## amorphous Ti0.37Zr0.27B0.2Si0.16
r2SCAN results
remark: a learned potential made the glass; not converged
thermopower S at T = 300 K: 1.8 uV/K

## amorphous W-N-Si (30 at.% N and 20 at.% Si, balance W)
r2SCAN results
remark: a learned potential made the glass; not converged
thermopower S at T = 300 K: 2.0 uV/K